Relaxed structures from a DFT study of Ni on Si's site near the interface of pseudomorphic Si0.75Ge0.25 on Si(001)

They can include metastable forms and reference structures, such as a clean host or a free molecule. Learned potentials proposed many of the starting structures, and made any amorphous part.

A periodic cell (Ge30NiSi209, charge -3, net moment 1 μB), relaxed in r2SCAN:
240
Lattice="12.174 0 0 0 12.174 0 0 0 32.9198" pbc="T T T"
Si 7.918 0.599 0.692
Si 11.566 1.855 0.695
Si 3.041 3.032 0.714
Si 6.682 4.287 0.694
Ge 10.345 5.476 0.718
Si 1.831 6.684 0.713
Si 5.472 7.925 0.711
Ge 9.123 9.134 0.717
Ge 0.631 10.309 0.694
Si 4.272 11.564 0.717
Ge 0.017 0.026 2.092
Si 3.666 1.214 2.083
Ge 7.315 2.443 2.089
Si 10.974 3.634 2.11
Si 2.412 4.85 2.067
Si 6.109 6.108 2.062
Si 9.753 7.309 2.126
Si 1.234 8.479 2.113
Si 4.86 9.737 2.093
Si 8.477 10.978 2.094
Ge 4.254 5.494 3.447
Si 7.915 6.709 3.446
Si 1.873 0.606 3.47
Si 5.475 1.795 3.468
Si 9.17 3.03 3.483
Si 0.609 4.273 3.465
Si 11.585 7.892 3.482
Si 3.044 9.132 3.473
Si 6.676 10.35 3.467
Ge 10.312 11.566 3.503
Si 6.094 0 4.846
Si 7.302 8.515 4.801
Si 10.979 9.707 4.836
Si 2.471 10.969 4.831
Si 9.73 1.244 4.898
Ge 1.223 2.429 4.871
Ge 4.877 3.623 4.887
Ge 8.539 4.876 4.864
Si 0.012 6.075 4.863
Si 3.619 7.317 4.852
Si 7.898 0.638 6.227
Si 1.829 6.678 6.236
Ge 5.488 7.881 6.219
Ge 9.143 9.079 6.213
Ge 0.627 10.36 6.233
Si 4.267 11.608 6.209
Si 11.552 1.818 6.272
Si 3.038 3.045 6.295
Si 6.715 4.249 6.276
Si 10.392 5.462 6.261
Si 3.663 1.216 7.628
Si 7.313 2.431 7.629
Si 10.982 3.642 7.637
Si 2.44 4.874 7.636
Si 6.088 6.048 7.639
Si 9.734 7.248 7.629
Si 1.218 8.494 7.598
Ge 4.887 9.782 7.615
Ge 8.548 10.978 7.625
Si 0.011 0.022 7.653
Si 1.841 0.625 9.004
Si 5.482 1.845 8.99
Si 9.153 3.018 8.986
Si 0.625 4.262 9.017
Si 4.271 5.44 9.005
Si 7.918 6.647 8.983
Ge 11.568 7.904 9.02
Ge 3.016 9.13 9.02
Si 6.722 10.352 9.011
Si 10.388 11.571 9.038
Si 8.519 4.826 10.336
Ge 6.117 0.017 10.393
Si 9.742 1.211 10.381
Si 1.277 2.453 10.377
Si 4.877 3.632 10.392
Si 0.055 6.072 10.411
Ge 3.668 7.26 10.434
Ge 7.31 8.498 10.386
Si 10.963 9.754 10.425
Si 2.389 10.979 10.388
Si 6.726 4.254 11.719
Ge 10.333 5.504 11.739
Si 7.954 0.628 11.799
Ge 11.603 1.805 11.757
Si 3.05 3.089 11.79
Si 1.845 6.623 11.839
Si 5.524 7.815 11.82
Si 9.14 9.147 11.784
Si 0.621 10.327 11.787
Ge 4.227 11.557 11.793
Si 3.628 1.251 13.149
Si 7.311 2.458 13.125
Si 1.265 8.505 13.136
Ge 10.985 3.671 13.198
Si 6.019 5.952 13.153
Si 9.688 7.324 13.153
Ge 4.871 9.662 13.196
Si 8.525 10.96 13.155
Si 0.02 12.133 13.168
Si 2.635 4.902 13.253
Si 1.836 0.589 14.522
Si 9.09 3.083 14.529
Si 0.723 4.292 14.491
Ni 4.319 5.609 14.53
Si 7.85 6.674 14.481
Ge 11.559 7.938 14.505
Si 10.352 11.556 14.514
Ge 5.456 1.9 14.555
Si 3.027 9.054 14.601
Si 6.718 10.352 14.551
Si 4.798 3.859 15.803
Ge 9.711 1.228 15.9
Ge 1.238 2.447 15.911
Si 8.484 4.897 15.897
Ge 0.03 6.068 15.928
Si 3.623 7.19 15.921
Si 7.274 8.493 15.885
Si 10.935 9.764 15.916
Si 2.428 10.938 15.887
Si 6.07 12.171 15.899
Si 6.638 4.278 17.23
Si 7.863 0.604 17.288
Si 11.557 1.842 17.294
Si 3.109 3.088 17.26
Si 10.312 5.471 17.267
Si 1.839 6.743 17.336
Si 5.426 7.922 17.251
Si 9.099 9.123 17.252
Si 0.598 10.365 17.267
Si 4.244 11.567 17.262
Si 12.163 0.01 18.638
Si 3.649 1.237 18.616
Si 7.277 2.462 18.614
Si 10.935 3.664 18.644
Si 2.428 4.877 18.642
Si 6.073 6.105 18.614
Si 9.725 7.309 18.627
Si 4.863 9.747 18.63
Si 8.499 10.95 18.63
Si 1.186 8.552 18.663
Si 1.825 0.622 19.988
Si 5.469 1.835 19.99
Si 9.105 3.047 19.991
Si 0.599 4.271 19.996
Si 4.257 5.491 19.993
Si 7.893 6.705 19.986
Si 11.537 7.931 20.007
Si 3.034 9.15 19.997
Si 6.678 10.359 20.002
Si 10.331 11.568 19.99
Si 6.082 0.016 21.359
Si 9.724 1.222 21.353
Si 1.205 2.442 21.354
Si 4.861 3.663 21.354
Si 8.508 4.88 21.351
Si 12.161 6.098 21.356
Si 3.642 7.316 21.354
Si 7.291 8.529 21.357
Si 10.931 9.751 21.368
Si 2.427 10.972 21.359
Si 7.905 0.618 22.724
Si 11.554 1.829 22.714
Si 3.034 3.054 22.714
Si 6.686 4.268 22.718
Si 10.335 5.485 22.715
Si 1.816 6.706 22.716
Si 5.466 7.922 22.718
Si 9.11 9.141 22.727
Si 0.598 10.357 22.717
Si 4.254 11.58 22.719
Si 12.164 0.007 24.082
Si 3.644 1.23 24.08
Si 7.298 2.445 24.083
Si 10.947 3.658 24.077
Si 2.425 4.878 24.077
Si 6.078 6.094 24.079
Si 9.729 7.31 24.08
Si 1.207 8.531 24.079
Si 4.861 9.75 24.079
Si 8.508 10.966 24.089
Si 1.819 0.618 25.442
Si 5.471 1.834 25.442
Si 9.125 3.049 25.444
Si 0.601 4.268 25.44
Si 4.253 5.484 25.44
Si 7.905 6.699 25.443
Si 11.556 7.919 25.442
Si 3.035 9.14 25.439
Si 6.684 10.355 25.447
Si 10.34 11.572 25.446
Si 6.077 0.007 26.807
Si 9.734 1.224 26.809
Si 1.212 2.444 26.804
Si 4.864 3.658 26.803
Si 8.514 4.872 26.806
Si 12.166 6.092 26.804
Si 3.646 7.312 26.799
Si 7.3 8.526 26.804
Si 10.951 9.745 26.805
Si 2.429 10.965 26.803
Si 7.905 0.613 28.167
Si 11.563 1.834 28.169
Si 3.041 3.05 28.166
Si 6.688 4.261 28.168
Si 10.341 5.478 28.166
Si 1.823 6.702 28.163
Si 5.473 7.914 28.161
Si 9.126 9.136 28.168
Si 0.606 10.354 28.164
Si 4.253 11.571 28.169
Si 0.002 0.006 29.527
Si 3.649 1.225 29.533
Si 7.296 2.435 29.533
Si 10.954 3.657 29.537
Si 2.434 4.878 29.526
Si 6.077 6.087 29.527
Si 9.731 7.304 29.525
Si 1.219 8.528 29.527
Si 4.869 9.739 29.522
Si 8.518 10.963 29.531
Si 1.827 0.612 30.895
Si 5.473 1.829 30.902
Si 9.123 3.042 30.894
Si 0.614 4.267 30.892
Si 4.255 5.482 30.899
Si 7.902 6.698 30.885
Si 11.563 7.91 30.878
Si 3.052 9.127 30.89
Si 6.691 10.351 30.889
Si 10.35 11.575 30.887
Si 8.495 4.868 32.241
Si 0.02 6.099 32.247
Si 7.276 8.516 32.244
Si 10.954 9.737 32.222
Si 2.474 10.962 32.242
Si 9.743 1.22 32.261
Si 1.22 2.44 32.256
Si 4.858 3.655 32.266
Si 3.65 7.306 32.269
Si 6.088 12.172 32.26

A periodic cell (Ge30NiSi209, charge -2), relaxed in r2SCAN:
240
Lattice="12.174 0 0 0 12.174 0 0 0 32.9198" pbc="T T T"
Si 7.914 0.601 0.69
Si 11.563 1.856 0.696
Si 3.037 3.034 0.714
Si 6.679 4.288 0.693
Ge 10.342 5.476 0.72
Si 1.828 6.685 0.712
Si 5.468 7.926 0.709
Ge 9.12 9.135 0.717
Ge 0.627 10.31 0.694
Si 4.268 11.566 0.713
Ge 0.012 0.027 2.091
Si 3.662 1.216 2.081
Ge 7.31 2.445 2.088
Si 10.968 3.633 2.112
Si 2.406 4.852 2.067
Si 6.104 6.109 2.061
Si 9.748 7.31 2.126
Si 1.228 8.481 2.112
Si 4.852 9.74 2.087
Si 8.471 10.979 2.09
Ge 4.248 5.497 3.447
Si 7.908 6.711 3.445
Si 1.867 0.609 3.467
Si 5.469 1.799 3.467
Si 9.162 3.029 3.484
Si 0.603 4.275 3.467
Si 11.578 7.896 3.482
Si 3.038 9.135 3.47
Si 6.665 10.355 3.46
Ge 10.306 11.568 3.499
Si 6.087 0.003 4.844
Si 3.611 7.321 4.85
Si 7.286 8.521 4.792
Si 10.971 9.713 4.836
Si 2.464 10.973 4.829
Si 9.72 1.24 4.899
Ge 1.216 2.43 4.87
Ge 4.869 3.626 4.885
Ge 8.531 4.877 4.862
Si 0.003 6.08 4.864
Si 7.886 0.635 6.232
Si 1.821 6.685 6.235
Ge 5.478 7.886 6.216
Ge 9.123 9.09 6.201
Ge 0.619 10.369 6.231
Si 4.26 11.614 6.205
Si 11.542 1.818 6.268
Si 3.029 3.048 6.293
Si 6.706 4.251 6.274
Si 10.38 5.466 6.259
Si 3.654 1.22 7.626
Si 7.303 2.432 7.629
Si 10.97 3.641 7.63
Si 2.429 4.879 7.632
Si 6.077 6.051 7.635
Si 9.705 7.261 7.611
Si 1.208 8.504 7.595
Ge 4.879 9.789 7.61
Ge 8.529 10.973 7.635
Si 0.003 0.028 7.657
Si 1.834 0.64 9.009
Si 5.473 1.843 8.989
Si 9.143 3.019 8.985
Si 0.61 4.266 9.006
Si 4.259 5.445 9
Si 7.902 6.65 8.983
Ge 11.532 7.928 8.988
Ge 3.007 9.15 9.014
Si 6.703 10.338 9.028
Si 10.375 11.575 9.037
Si 8.509 4.829 10.33
Ge 6.108 0.016 10.398
Si 9.74 1.216 10.382
Si 1.278 2.474 10.384
Si 4.872 3.634 10.384
Si 12.168 6.09 10.358
Ge 3.647 7.273 10.417
Ge 7.276 8.474 10.415
Si 10.941 9.758 10.424
Si 2.382 10.995 10.394
Si 6.724 4.24 11.713
Ge 10.316 5.507 11.735
Si 7.955 0.621 11.798
Ge 11.603 1.819 11.756
Si 3.051 3.139 11.798
Si 1.762 6.682 11.754
Si 9.12 9.14 11.789
Si 0.601 10.347 11.781
Ge 4.219 11.577 11.809
Si 5.478 7.769 11.856
Si 7.332 2.454 13.123
Si 1.229 8.521 13.122
Si 3.636 1.294 13.162
Ge 11.007 3.689 13.197
Si 2.601 5.045 13.164
Si 5.955 5.864 13.197
Si 9.652 7.312 13.156
Ge 4.851 9.656 13.201
Si 8.518 10.957 13.161
Si 0.02 12.15 13.17
Si 1.847 0.596 14.52
Si 9.113 3.086 14.529
Si 0.755 4.335 14.481
Ni 4.258 5.493 14.543
Si 7.813 6.637 14.493
Ge 11.532 7.935 14.502
Si 10.352 11.557 14.513
Ge 5.484 1.921 14.569
Si 3.003 9.025 14.596
Si 6.709 10.342 14.553
Ge 9.733 1.233 15.901
Ge 1.28 2.477 15.895
Si 4.948 3.891 15.878
Si 8.509 4.886 15.913
Ge 0.031 6.08 15.933
Si 3.587 7.116 15.879
Si 7.264 8.475 15.884
Si 10.93 9.764 15.915
Si 2.434 10.931 15.881
Si 6.079 12.171 15.901
Si 3.156 3.12 17.247
Si 5.405 7.873 17.223
Si 9.096 9.11 17.249
Si 7.884 0.594 17.288
Si 11.591 1.857 17.282
Si 6.73 4.243 17.316
Si 10.33 5.47 17.276
Si 1.834 6.749 17.346
Si 0.6 10.367 17.262
Si 4.252 11.56 17.258
Si 0.004 0.018 18.629
Si 3.668 1.245 18.603
Si 10.955 3.661 18.648
Si 2.441 4.882 18.644
Si 6.092 6.098 18.626
Si 9.734 7.306 18.631
Si 4.864 9.721 18.607
Si 8.509 10.939 18.628
Si 7.327 2.422 18.665
Si 1.19 8.562 18.668
Si 1.843 0.626 19.98
Si 5.481 1.824 19.999
Si 9.145 3.032 20.02
Si 0.616 4.268 19.999
Si 4.27 5.487 19.999
Si 7.906 6.706 19.995
Si 11.546 7.93 20.01
Si 3.044 9.149 19.997
Si 6.679 10.343 19.989
Si 10.345 11.566 19.984
Si 6.087 -0.001 21.357
Si 9.75 1.208 21.37
Si 1.219 2.438 21.356
Si 4.872 3.657 21.357
Si 8.521 4.875 21.355
Si -0.001 6.096 21.357
Si 3.651 7.314 21.355
Si 7.301 8.529 21.361
Si 10.942 9.751 21.367
Si 2.441 10.974 21.355
Si 7.913 0.608 22.721
Si 11.575 1.82 22.725
Si 3.045 3.05 22.717
Si 6.697 4.264 22.719
Si 10.347 5.483 22.717
Si 1.826 6.704 22.718
Si 5.475 7.92 22.72
Si 9.12 9.143 22.729
Si 0.61 10.357 22.714
Si 4.262 11.574 22.723
Si 0.005 0 24.09
Si 3.653 1.226 24.083
Si 7.306 2.437 24.08
Si 10.957 3.654 24.078
Si 2.433 4.875 24.078
Si 6.086 6.091 24.079
Si 9.738 7.309 24.08
Si 1.215 8.53 24.078
Si 4.868 9.745 24.083
Si 8.516 10.964 24.093
Si 1.83 0.613 25.448
Si 5.479 1.831 25.443
Si 9.132 3.045 25.442
Si 0.608 4.266 25.441
Si 4.26 5.482 25.44
Si 7.913 6.698 25.442
Si 11.563 7.918 25.442
Si 3.041 9.137 25.442
Si 6.69 10.352 25.45
Si 10.348 11.57 25.448
Si 6.082 0.005 26.809
Si 9.739 1.223 26.81
Si 1.217 2.442 26.806
Si 4.869 3.656 26.803
Si 8.52 4.87 26.804
Si 12.172 6.091 26.804
Si 3.65 7.308 26.8
Si 7.304 8.523 26.805
Si 10.956 9.742 26.807
Si 2.437 10.962 26.808
Si 7.909 0.612 28.168
Si 11.567 1.833 28.171
Si 3.045 3.049 28.167
Si 6.693 4.261 28.167
Si 10.345 5.478 28.166
Si 1.826 6.701 28.164
Si 5.477 7.912 28.161
Si 9.129 9.134 28.168
Si 0.61 10.352 28.166
Si 4.258 11.57 28.173
Si 0.003 0.005 29.527
Si 3.65 1.224 29.533
Si 7.298 2.435 29.532
Si 10.956 3.657 29.537
Si 2.436 4.876 29.527
Si 6.078 6.086 29.526
Si 9.733 7.303 29.525
Si 1.22 8.527 29.528
Si 4.872 9.737 29.523
Si 8.52 10.962 29.531
Si 1.826 0.613 30.894
Si 5.473 1.83 30.902
Si 9.124 3.042 30.893
Si 0.615 4.268 30.892
Si 4.256 5.482 30.898
Si 7.902 6.698 30.884
Si 11.563 7.909 30.879
Si 3.052 9.127 30.889
Si 6.692 10.35 30.889
Si 10.351 11.575 30.887
Si 8.495 4.868 32.241
Si 0.017 6.099 32.249
Si 7.275 8.516 32.245
Si 10.952 9.736 32.223
Si 2.47 10.962 32.24
Si 9.742 1.22 32.261
Si 1.219 2.44 32.257
Si 4.856 3.656 32.266
Si 3.648 7.306 32.268
Si 6.086 12.172 32.258

A periodic cell (Ge30NiSi209, charge -1, net moment 1 μB), relaxed in r2SCAN:
240
Lattice="12.174 0 0 0 12.174 0 0 0 32.9198" pbc="T T T"
Si 7.912 0.599 0.688
Si 11.561 1.853 0.695
Si 3.036 3.033 0.713
Si 6.678 4.286 0.692
Ge 10.341 5.473 0.718
Si 1.827 6.683 0.712
Si 5.467 7.925 0.708
Ge 9.119 9.133 0.715
Ge 0.626 10.308 0.693
Si 4.265 11.565 0.714
Ge 0.009 0.025 2.089
Si 3.656 1.215 2.082
Ge 7.306 2.442 2.085
Si 10.964 3.631 2.11
Si 2.403 4.85 2.066
Si 6.1 6.107 2.058
Si 9.745 7.308 2.122
Si 1.224 8.479 2.111
Si 4.85 9.739 2.086
Si 8.468 10.977 2.087
Ge 4.244 5.497 3.444
Si 7.904 6.71 3.44
Si 1.859 0.61 3.468
Si 5.465 1.799 3.464
Si 9.157 3.027 3.481
Si 0.598 4.274 3.465
Si 11.573 7.894 3.479
Si 3.034 9.135 3.468
Si 6.662 10.355 3.458
Ge 10.301 11.567 3.496
Si 6.083 0.003 4.841
Si 3.605 7.32 4.846
Si 7.281 8.52 4.788
Si 10.963 9.71 4.831
Si 2.458 10.974 4.826
Si 9.712 1.238 4.896
Ge 1.204 2.432 4.872
Ge 4.863 3.625 4.881
Ge 8.523 4.877 4.855
Si 12.17 6.078 4.861
Si 7.881 0.635 6.23
Si 1.813 6.686 6.23
Ge 5.472 7.886 6.21
Ge 9.115 9.089 6.197
Ge 0.609 10.369 6.223
Si 4.254 11.616 6.2
Si 11.527 1.82 6.271
Si 3.022 3.049 6.288
Si 6.7 4.252 6.268
Si 10.37 5.466 6.254
Si 12.163 0.024 7.649
Si 3.647 1.221 7.622
Si 7.296 2.435 7.624
Si 10.946 3.646 7.635
Si 2.419 4.879 7.626
Si 6.07 6.052 7.629
Si 9.695 7.258 7.606
Si 1.198 8.506 7.587
Ge 4.875 9.791 7.602
Ge 8.524 10.971 7.631
Si 1.824 0.631 8.994
Si 5.469 1.846 8.981
Si 9.118 3.028 9.001
Si 0.596 4.266 8.996
Si 4.25 5.446 8.991
Si 7.892 6.649 8.982
Ge 11.52 7.932 8.979
Ge 2.999 9.158 9
Si 6.695 10.343 9.022
Si 10.365 11.575 9.036
Si 12.147 6.09 10.342
Ge 6.106 0.023 10.39
Si 9.727 1.217 10.381
Si 1.251 2.46 10.358
Si 4.861 3.637 10.376
Si 8.473 4.84 10.357
Ge 3.641 7.28 10.398
Ge 7.28 8.48 10.405
Si 10.936 9.758 10.422
Si 2.374 10.996 10.389
Ge 10.305 5.507 11.736
Si 1.745 6.696 11.721
Si 7.944 0.63 11.798
Ge 11.594 1.81 11.752
Si 3.033 3.1 11.758
Si 6.671 4.265 11.753
Si 5.466 7.806 11.836
Si 9.114 9.145 11.791
Si 0.599 10.342 11.778
Ge 4.215 11.589 11.793
Si 7.326 2.468 13.128
Si 2.544 5.006 13.076
Si 1.226 8.512 13.12
Si 3.625 1.29 13.158
Ge 11.003 3.683 13.187
Si 5.913 5.946 13.228
Si 9.643 7.312 13.155
Ge 4.857 9.684 13.189
Si 8.517 10.966 13.16
Si 0.017 12.144 13.166
Si 1.851 0.567 14.518
Si 9.115 3.088 14.532
Si 0.753 4.306 14.483
Ni 4.186 5.357 14.529
Si 7.807 6.656 14.513
Ge 11.531 7.925 14.504
Si 10.355 11.554 14.514
Ge 5.472 1.932 14.559
Si 3.027 9 14.573
Si 6.71 10.359 14.553
Si 6.081 0.012 15.909
Ge 9.738 1.231 15.902
Ge 1.286 2.448 15.897
Si 8.518 4.891 15.915
Ge 0.046 6.067 15.924
Si 3.688 7.097 15.856
Si 7.287 8.503 15.896
Si 10.944 9.761 15.915
Si 2.45 10.9 15.881
Si 4.952 3.86 15.963
Si 5.451 7.874 17.242
Si 7.894 0.594 17.293
Si 11.596 1.845 17.287
Si 3.138 3.086 17.281
Si 6.762 4.249 17.346
Si 10.346 5.465 17.279
Si 1.884 6.705 17.307
Si 9.12 9.115 17.26
Si 0.617 10.35 17.261
Si 4.26 11.548 17.258
Si 0.017 0.003 18.63
Si 3.677 1.217 18.623
Si 9.751 7.301 18.632
Si 1.229 8.531 18.639
Si 4.875 9.716 18.616
Si 8.522 10.938 18.635
Si 7.341 2.413 18.679
Si 10.966 3.652 18.651
Si 2.452 4.867 18.659
Si 6.112 6.097 18.652
Si 1.846 0.612 19.99
Si 5.491 1.814 20.008
Si 9.16 3.026 20.028
Si 0.621 4.26 20.008
Si 4.282 5.479 20.009
Si 7.931 6.702 20.01
Si 11.576 7.913 19.995
Si 3.055 9.134 19.998
Si 6.694 10.334 19.993
Si 10.358 11.559 19.988
Si 9.762 1.199 21.375
Si 1.228 2.429 21.362
Si 4.882 3.647 21.365
Si 8.535 4.866 21.365
Si 0.009 6.088 21.363
Si 3.662 7.306 21.362
Si 7.315 8.523 21.369
Si 10.964 9.737 21.358
Si 2.448 10.959 21.359
Si 6.098 12.161 21.363
Si 7.924 0.598 22.724
Si 11.584 1.815 22.731
Si 3.053 3.041 22.723
Si 6.708 4.255 22.725
Si 10.359 5.477 22.726
Si 1.835 6.696 22.723
Si 5.486 7.912 22.725
Si 9.14 9.134 22.727
Si 0.619 10.347 22.718
Si 4.27 11.562 22.726
Si 3.66 1.215 24.085
Si 7.315 2.427 24.083
Si 10.966 3.647 24.084
Si 2.441 4.867 24.083
Si 6.094 6.083 24.084
Si 9.746 7.303 24.085
Si 1.223 8.521 24.083
Si 4.876 9.736 24.087
Si 8.53 10.954 24.093
Si 0.013 12.166 24.092
Si 1.836 0.606 25.45
Si 5.486 1.822 25.444
Si 9.139 3.038 25.445
Si 0.616 4.259 25.446
Si 4.266 5.475 25.443
Si 7.92 6.692 25.445
Si 11.571 7.912 25.446
Si 3.049 9.13 25.445
Si 6.701 10.344 25.449
Si 10.357 11.564 25.452
Si 9.745 1.216 26.813
Si 1.223 2.434 26.809
Si 4.874 3.648 26.804
Si 8.524 4.863 26.806
Si 0.003 6.085 26.808
Si 3.655 7.301 26.803
Si 7.31 8.517 26.807
Si 10.962 9.736 26.811
Si 2.442 10.955 26.809
Si 6.089 12.171 26.809
Si 7.914 0.607 28.169
Si 11.571 1.828 28.173
Si 3.05 3.043 28.168
Si 6.696 4.256 28.168
Si 10.349 5.473 28.167
Si 1.83 6.696 28.166
Si 5.481 7.907 28.163
Si 9.133 9.129 28.17
Si 0.615 10.347 28.169
Si 4.264 11.564 28.172
Si 0.006 0 29.529
Si 3.654 1.219 29.534
Si 7.3 2.43 29.533
Si 10.958 3.652 29.538
Si 2.438 4.871 29.528
Si 6.08 6.081 29.527
Si 9.735 7.298 29.526
Si 1.223 8.522 29.529
Si 4.874 9.732 29.523
Si 8.523 10.957 29.532
Si 1.828 0.609 30.895
Si 5.475 1.826 30.902
Si 9.125 3.039 30.893
Si 0.617 4.264 30.892
Si 4.257 5.479 30.898
Si 7.903 6.694 30.884
Si 11.564 7.906 30.879
Si 3.054 9.124 30.89
Si 6.692 10.347 30.889
Si 10.352 11.572 30.887
Si 8.494 4.865 32.24
Si 0.017 6.095 32.248
Si 7.274 8.513 32.243
Si 10.952 9.733 32.222
Si 2.47 10.959 32.241
Si 9.741 1.217 32.26
Si 1.218 2.437 32.257
Si 4.856 3.652 32.265
Si 3.648 7.302 32.268
Si 6.085 12.169 32.259
